According to HSE06, CsHg2InSe4 (cesium mercury indium selenide) (I222) has a computed E_g (direct) of 2.453 eV. According to r2SCAN, Al5Bi3Se3 (aluminum bismuth selenide) (Pmm2) has a lowest zone-centre optic mode frequency (negative when imaginary) of 33.91 1/cm, an average lattice thermal conductivity at 300 K of 6.805 W/m-K and a Tr(κ_L)/3 at 300 K with zero isotopic mass variance of 6.904 W/m-K. According to r2SCAN, ZrTiGe2Si2 (F222) has a computed energy gap of 0.00 eV. According to r2SCAN, PtIrGe2 (platinum iridium germanide) (Pmc2_1) has an atomic volume of 15.9 Å3/atom. According to HSE06, Hf3BN2 (Immm) (ε_biax = -2.25% in the (001) plane) has a computed energy gap of 0.00 eV. At the CHGNet 0.3.0 (machine-learned potential) level, Pt2Te (platinum telluride) (P6_3/mmc) (+3% strain applied along the [1-100] axis) (remark: without LO-TO splitting) shows a maximum zone-center phonon frequency (no LO-TO splitting) of 160 1/cm. At the LDA level, Ge3Sn2C3 (Fmm2) shows a computed energy gap of 0.00 eV. According to HISS, NiAgSn8 intermetallic (C222) has an electronic density of states near the Fermi level (within about 0.2 eV) of 0.322 states/eV per atom. According to SevenNet-0 (machine-learned potential), PbMoF6 (lead molybdenum fluoride) (R-3) has an atomic volume of 19.3 Å3/atom. According to r2SCAN, Ga6PSb5 (Pmm2) has a density of 5.377 g cm⁻³, an avg. NN distance r_NN of 2.557 angstrom, a lattice parameter a of 4.261 angstrom, a lattice parameter b of 12.80 angstrom, a c-axis length of 5.992 angstrom and a mean distance d_avg of the 4 nearest atoms from the Ga site of 2.608 angstrom. According to PBEsol, MgLa2SiO6 (I4/m) (+2.4% biaxial strain in the (001) plane) has a static ε_r of 31.3. At the PET-OMat-S (machine-learned potential) level, TaIr2B4 (tantalum iridium boride) (Immm) shows a lowest zone-centre optic mode frequency (negative when imaginary) of 64.54 1/cm. At the HSE06+BSE level, lithium zinc phosphate (I-4) (+0.5% strain applied along the [100] axis) shows an E_b^exc of the direct-exciton ground state of 1.262 eV, an energy of the first bright exciton of 5.879 eV and a n(589 nm) with excitonic effects of 1.696. According to r2SCAN, Mo2Ru3 intermetallic (I4/mmm) (cell parameters taken from V2Ru3) has a ρ × λ parallel to the c axis of 15.24 10⁻¹⁶ Ω m². According to r2SCAN+D3(BJ), 2H-tantalum disulfide (-1.5% strain applied along the [11-20] axis) has a lowest zone-centre optic mode frequency (negative when imaginary) of 25.22 1/cm. According to r2SCAN, HfPd6Zn (P4/mmm) has a lowest zone-centre optic mode frequency (negative when imaginary) of 98.13 1/cm. According to PET-MAD-S 1.6 (machine-learned potential), TiWPtAl3 intermetallic (Amm2) (uniaxially strained by -3% along [010], zero transverse strain) has a lowest zone-centre optic mode frequency (negative when imaginary) of 108.4 1/cm. According to r2SCAN+rVV10, TiSn2Se6 (C2/m) has an atomic volume of 25.2 Å3/atom. According to PBEsol, Cs4Br2IClF4 (Amm2) (remark: without LO-TO splitting) has a maximum zone-center phonon frequency (no LO-TO splitting) of 333 1/cm. At the HSE06 level, V3CuN (vanadium copper nitride) (Pm-3m) shows an E_f of -0.49 eV/atom. According to SevenNet-l3i5 (machine-learned potential), Ge2Sn4Se5Te (P3m1) (ε_biax = -0.5% in the (11-20) plane) (remark: without LO-TO splitting) has a maximum zone-center phonon frequency (no LO-TO splitting) of 176 1/cm. At the PBEsol level, VTaNb (P3m1) (on the lattice of TiTaNb) shows an electronic density of states near the Fermi level (within about 0.2 eV) of 1.647 states/eV per atom, a Fermi velocity averaged over the Fermi surface of 2.904 10⁵ m/s, a directionally averaged bare plasma frequency of 5.851 eV, a bare in-plane plasma frequency ω_p,ab of 5.678 eV, a c-axis Drude plasma frequency of 6.181 eV and a ρ_0λ averaged over transport directions of 5.907 10⁻¹⁶ Ω m². At the BEEF-vdW level, MgCdZn2S4 (magnesium cadmium zinc sulfide) (Cm) shows an atomic volume of 22.6 Å3/atom. According to r2SCAN+D3(BJ), CsRb4F5 (cesium rubidium fluoride) (C2/m) (remark: doubtful: it includes the strain energy of another functional's geometry) has an E_f of -2.91 eV/atom.